First-principles data

silver monofluorophosphate in C2/c was studied in r2SCAN + spin-orbit coupling, where its valence-band spin-splitting energy equals 0.00 meV, its valence-band spin-splitting coefficient α equals 0.00 eV Å, its conduction-band spin splitting equals 0.00 meV and its spin-splitting coefficient αCB equals 0.00 eV Å.